DFT results

crystal & symmetry & method & result \\
\hline
Cr$_3$Ge & Fm$\bar{3}$m & MACE-MPA-0 (machine-learned potential) & average volume per atom 12.2 Å³/atom \\
Cd$_3$Zn$_2$Se$_2$Te$_3$ & Imm2 & r²SCANh & calculated smallest direct gap 1.579 eV \\